When SiH2(NHtBu)2 adsorbed on bare CoSi2(111), ending in a Si-Co-Si trilayer (undissociated, 0.91 molecules/nm²) is calculated with r2SCAN+rVV10 (remark: not checked against measurements; at best metastable, as a reacted form is lower in r2SCAN+rVV10), the adsorption energy, negative when adsorption is favourable is -1.04 eV.

We ran optB88-vdW//rev-vdW-DF2 on MoBr4 on the (110) surface of molybdenum precovered with 5.3 iodine atoms per nm² (periodic surface cell of 1.12 square nanometres) (remark: the same calculation in rev-vdW-DF2 missed its lab check on clean surfaces; the layer rearranges into a higher form than its reference, and a lower one may exist) and found that its surface binding energy of the adsorbate, Eb (negative if bound) is -2.97 eV.

We ran HSE06-D3//r2SCAN+rVV10 on hydroxylated α-Al2O3(0001) (15.3 bridging OH per nm²) with adsorbed SF6 (undissociated, 0.73 molecules/nm²) (remark: not checked against measurements) and found that its adsorption energy, negative when adsorption is favourable is -0.25 eV.

When Ru(0001) with adsorbed CH3Cl is calculated with rev-vdW-DF2 (remark: this method missed its lab check), the surface binding energy of the adsorbate, Eb (negative if bound) is -0.66 eV and the formation energy referenced to gas-phase CH4, HCl and H2 is 0.19 eV.

We ran r2SCAN+rVV10 on SiH3(NMe2) adsorbed on fluorinated monoclinic HfO2(001), with 7.6 bridging F per nm² (undissociated, 0.95 molecules/nm²) (remark: not checked against measurements; one of several forms of this termination; the surface is metastable, as it has a lower form; at best metastable, as a reacted form is lower in r2SCAN+rVV10) and found that its adsorption energy, negative when adsorption is favourable is -1.33 eV.

When NO/MoSi2(10-11) (hexagonal phase, Si termination) is calculated with optB88-vdW//rev-vdW-DF2 (remark: the same calculation in rev-vdW-DF2 missed its lab check; some starts fell apart, so it may be short-lived), the surface binding energy of the adsorbate, Eb (negative if bound) is -2.54 eV and the formation energy referenced to gas-phase NH3, H2O and H2 is 1.55 eV.

When Rh(EtCp)(cod) adsorbed on Rh(111) precovered with 1.3 (EtCp) per nm² (1.57 nm² cell, cod: 1,5-cyclooctadiene) is calculated with rev-vdW-DF2 (remark: this method missed its lab check on clean surfaces), the surface binding energy of the adsorbate, Eb (negative if bound) is -1.28 eV and the adsorption energy difference from the bare surface (positive if weaker) is 0.28 eV.

When SiBr4 adsorbed on Si-terminated NbSi2(10-12) is calculated with optB88-vdW//rev-vdW-DF2 (remark: the same calculation in rev-vdW-DF2 missed its lab check), the surface binding energy of the adsorbate, Eb (negative if bound) is -0.63 eV and the formation energy referenced to gas-phase HBr, SiH4 and H2 is -3.72 eV.

When benzene adsorbed on W(110), with half a layer of O in threefold hollows (2×1) (undissociated, 0.88 molecules/nm²) is calculated with rev-vdW-DF2 (remark: not checked against measurements), the adsorption energy, negative when adsorption is favourable is -0.57 eV.

We ran RPBE-D3//r2SCAN+rVV10 on HfCl4 adsorbed on GaN(0001), with H on three in four of the top Ga atoms (coverage 0.95 per nm², intact) (remark: not checked against measurements; the slab has an unscreened polarization field; a bond of the surface opens) and found that its adsorption energy, negative when adsorption is favourable is -1.80 eV.

When CH2 adsorbed on the clean RuAl(110) surface (undissociated, 1.00 molecules/nm²) is calculated with rev-vdW-DF2 (remark: the same calculation in r2SCAN+rVV10 missed its lab check), the adsorption energy, negative when adsorption is favourable is -4.49 eV.

When MeSH adsorbed on bare β-Mo2N(001) (undissociated, 0.69 molecules/nm²) is calculated with r2SCAN+rVV10 (remark: this method missed its lab check; the surface is metastable, as it has a lower form; at best metastable, as a reacted form is lower in r2SCAN+rVV10), the adsorption energy, negative when adsorption is favourable is -1.30 eV.

We ran HSE06-D3//r2SCAN+rVV10 on AlMe2Cl adsorbed on bare diamond(100), with symmetric dimers (2×1) (undissociated, 0.99 molecules/nm²) (remark: the same calculation in r2SCAN+rVV10 missed its lab check; partly dissociated, with a bond stretched by over 18%; counts from the monomer, though the vapour can be largely dimers; at best metastable, as a reacted form is lower in r2SCAN+rVV10) and found that its adsorption energy, negative when adsorption is favourable is -1.59 eV.

We ran vdW-DF2 on NH adsorbed on the clean TiN(100) surface (undissociated, 0.86 molecules/nm²) (remark: the same calculation in r2SCAN+rVV10 missed its lab check; a bond of the surface opens) and found that its adsorption energy, negative when adsorption is favourable is -4.06 eV.

We ran HSE06-D3//r2SCAN+rVV10 on benzotriazole adsorbed on bare anatase TiO2(101) (undissociated, 0.86 molecules/nm²) and found that its adsorption energy, negative when adsorption is favourable is -1.45 eV.

When CH3CH2I adsorbed on Ir(111) precovered with 1.9 hfac per nm² (1.61 nm² cell, hfac: hexafluoroacetylacetonate) is calculated with optB88-vdW//rev-vdW-DF2 (remark: the same calculation in rev-vdW-DF2 missed its lab check on clean surfaces), the surface binding energy of the adsorbate, Eb (negative if bound) is -1.36 eV.

We ran RPBE-D3//r2SCAN+rVV10 on NF3 adsorbate on clean α-quartz SiO2(0001), siloxane-terminated (undissociated, 0.70 molecules/nm²) (remark: not checked against measurements) and found that its adsorption energy, negative when adsorption is favourable is -0.10 eV.

When CF3 adsorbate on a bare germanium (100) substrate, p(2×2) buckled-dimer surface (undissociated, 0.78 molecules/nm²) is calculated with r2SCAN+rVV10 (remark: this method missed its lab check), the adsorption energy, negative when adsorption is favourable is -2.35 eV.

We ran rev-vdW-DF2//r2SCAN+rVV10 on AlEt3 adsorbed on β-Si3N4(0001) with 6.0 NH2 and 6.0 NH per nm² (undissociated, 0.67 molecules/nm²) (remark: not checked against measurements; counts from the monomer, though the vapour can be largely dimers) and found that its adsorption energy, negative when adsorption is favourable is -1.42 eV.

We ran rev-vdW-DF2//r2SCAN+rVV10 on Hf(NEt2)4 adsorbed on Si(100)-(2×1), with one Cl on each dimer atom (undissociated, 0.42 molecules/nm²) (remark: not checked against measurements; the gap nearly closes, so it's sensitive to the cell and method) and found that its adsorption energy, negative when adsorption is favourable is -0.65 eV.

We ran r2SCAN+rVV10 on MoCl5 adsorbate on a fluorinated m-ZrO2(-111) slab, 18.0 F atoms/nm² (undissociated, 0.75 molecules/nm²) (remark: not checked against measurements; the surface is metastable, as it has a lower form; a bond of the surface opens) and found that its adsorption energy, negative when adsorption is favourable is -0.86 eV.

When SiCl4 on the unpassivated (111) face of bixbyite-phase Y2O3 (undissociated, 0.52 molecules/nm²) is calculated with RPA+rSE@PBEsol//r2SCAN+rVV10 (remark: not checked against measurements; at best metastable, as a reacted form is lower in r2SCAN+rVV10), the adsorption energy, negative when adsorption is favourable is -0.81 eV.

We ran rev-vdW-DF2//r2SCAN+rVV10 on pyrrole adsorbed on Si0.5Ge0.5(100)-(2×1), with one H on each dimer atom (undissociated, 0.82 molecules/nm²) (remark: not checked against measurements; one random arrangement of the alloy) and found that its adsorption energy, negative when adsorption is favourable is -0.31 eV.

When CH3C(CH3)O adsorbed on Co(0001) is calculated with optB88-vdW//rev-vdW-DF2 (remark: the same calculation in rev-vdW-DF2 missed its lab check), the surface binding energy of the adsorbate, Eb (negative if bound) is -0.93 eV and the formation energy referenced to gas-phase CH4, H2O and H2 is 1.88 eV.

When Ni(111) with adsorbed CH2C(OH)CHCO is calculated with rev-vdW-DF2 (remark: this method missed its lab check), the surface binding energy of the adsorbate, Eb (negative if bound) is -2.46 eV and the formation energy referenced to gas-phase CH4, H2O and H2 is 4.57 eV.

When CH3CH2CH3 adsorbed on Ni-terminated δ-Ni2Si(100) (axes b < a < c) is calculated with rev-vdW-DF2 (remark: this method missed its lab check), the surface binding energy of the adsorbate, Eb (negative if bound) is -0.54 eV and the E_form using CH4 gas and H2 gas as references is 0.79 eV.

We ran ωB97M-V//r2SCAN+rVV10 on SiCl4 on a suspended single layer of WS2 (undissociated, 0.72 molecules/nm²) (remark: not checked against measurements) and found that its adsorption energy, negative when adsorption is favourable is -0.48 eV.

When In(NMe2)3 adsorbed on amorphous InGaZnO4 with 6.9 OH per nm² (coverage 0.86 per nm², intact) is calculated with ωB97M-V//r2SCAN+rVV10 (remark: not checked against measurements; one small patch, and a learned potential made the glass; counts from the monomer, though the vapour can be largely dimers; the surface is metastable, as it has a lower form), the adsorption energy, negative when adsorption is favourable is -3.34 eV.

When AlMe2Cl adsorbed on a free monolayer of h-BN (coverage 0.74 per nm², intact) is calculated with RPBE-D3//r2SCAN+rVV10 (remark: not checked against measurements; counts from the monomer, though the vapour can be largely dimers), the adsorption energy, negative when adsorption is favourable is -0.49 eV.

We ran HSE06-D3//r2SCAN+rVV10 on MoO2Cl2/β-Ga2O3(010) (clean surface) (undissociated, 0.73 molecules/nm²) (remark: not checked against measurements; the surface is metastable, as it has a lower form; at best metastable, as a reacted form is lower in r2SCAN+rVV10) and found that its adsorption energy, negative when adsorption is favourable is -3.26 eV.